At the the study of a defect in HSE06 (with r2SCAN+rVV10's lattice and size correction) level, the point defect Te(As) in wurtzite AlAs shows a HSE06 tellurium donor ionization energy of 0.12 eV, a HSE06 acceptor ionisation energy of the defect, measured from the top of the valence band of 2.28 eV and a HSE06 depth of the defect's deepest level from the nearer band edge of 0.12 eV.